Computed values

Crystal  Symmetry  System  Theory  Remark  Result
Zn4SSe2Te  R3m  -  r²SCAN  -  calculated direct band gap 0.902 eV
BaPtCu4  P-6m2  -  r²SCAN  -  density 9.451 g/cm3; average nearest-neighbor distance 2.640 Å; unit-cell edge length a 5.411 Å; lattice parameter c 4.065 Å; ⟨dNN⟩ (Ba site, 18-fold coordination) 3.298 Å
Mg2ZnO3  Cc  +2.4% (001) biaxial strain  GGA-PBEsol  -  lowest ω_opt(Γ) (< 0 if imaginary) 119.8 cm^-1; relative permittivity εr (electronic contribution, averaged over directions) 3.588; n∞ (orientational average) 1.894
Au2NiGa  P4/mmm  -  HSE  without LO-TO splitting  highest optical phonon frequency at Γ 199 cm^-1
Ag2CdZrS4  I-42m  (100)-plane biaxial strain: -1.5%, cell clamped out of plane  HSE  -  lowest ω_opt(Γ) (< 0 if imaginary) 37.33 cm^-1
2H-TaS2  -  ε_[1-100] = +3%, uniaxial  LDA  -  DOS within ~0.2 eV of EF 0.816 states/eV per atom
Sc3GaN4  Cmmm  -  GGA-PBEsol  -  ΔHf -1.57 eV per atom
Mg2ScAl  P4/mmm  -  r2SCAN+SOC  -  ΔHf -0.21 eV per atom